formula	symmetry	system	theory	mean electron mass [electron masses]
Mg3Sr2BaO6	C2, no. 5	+3% shear strain between [100] and [010]	HSE06	0.41
Sn2H2Cl4	P21/c, no. 14	-	r2SCAN+D3(BJ)	1.68